Calculations on Cu2ScAlO4 (C2/c) with r2SCAN yield a density of 4.85 g cm⁻³, a ΔE vs. competing phases of 45 meV atom⁻¹ and a crystal binding energy relative to isolated atoms of 5.75 eV atom⁻¹.